Computed values

DFT-r2SCAN predicts that a regular Si-Si bond with added F near the interface of Si4O5N2 on Si(001) (1.0 Å into the Si from interface 1) (remark: one site in one model; not checked against measurements) has a binding energy (positive if bound) relative to interstitial F 5.3 Å into the Si (Fermi level at the VBM of Si) of 1.55 eV and a binding energy (positive if bound) relative to interstitial F 5.3 Å into the Si (Fermi level at mid-gap of Si) of 1.55 eV.
transition-state theory on ωB97M-V//r2SCAN+rVV10 gives the etch step (*N)2(*NH)SiF + H2O(g) → (*N)2SiF(OH)···*NH2 (H2O adding across the Si-N back bond (to *NH)) on β-Si3N4(0001) with 6.0 × 10^14 cm⁻² NH2 and 6.0 × 10^14 cm⁻² NH (1.50 nm² cell) (remark: r2SCAN+rVV10 missed its lab check on barriers) a log10 of the rate of crossing the barrier in s⁻¹ (from the gas at 1 Torr, per free site, 25 °C) of -21.8, a log10 of the rate of crossing the barrier in s⁻¹ (from the gas at 1 Torr, per free site, 250 °C) of -11.8, a log10 of the rate of crossing the barrier in s⁻¹ (from the gas at 1 Torr, per free site, 600 °C) of -6.4, a log10 of the rate constant of crossing the barrier in s⁻¹ (from the adsorbed state, 25 °C) of -18.3, a log10 of the rate constant of crossing the barrier in s⁻¹ (from the adsorbed state, 250 °C) of -5.7 and a log10 of the rate constant of crossing the barrier in s⁻¹ (from the adsorbed state, 600 °C) of 0.9.
r2SCAN+rVV10//rev-vdW-DF2 predicts that NH(ads) → H(ads) + N(ads) on Ru(0001) at 9.8 nm⁻² NH precoverage (1.02 nm² cell) (remark: not checked against measurements) has a reaction energy (each species adsorbed separately) of 0.37 eV.
HSE06 on r2SCAN+rVV10 geometries gives La-doped layered hexagonal GaN (16.7% of cation sites, layers held flat) (clamped to the wurtzite phase's (0001) plane at -3% biaxial strain, one quasi-random Ga40La8N48 cell) (remark: this method missed its lab check) a computed band gap (counting any defect levels) of 1.9 eV.